Computed values

## Mo(CO)(NO)* → Mo(NO)* + CO* on Mo(110)
rev-vdW-DF2 results
Mo-C distance in the transition state (breaking bond): 2.74 Å
magnitude of the transition state's imaginary frequency (rigid slab): 136 cm-1
net Bader charge on the adsorbate in the transition state: -1.95 e
zero-point correction to the forward barrier: 0.01 eV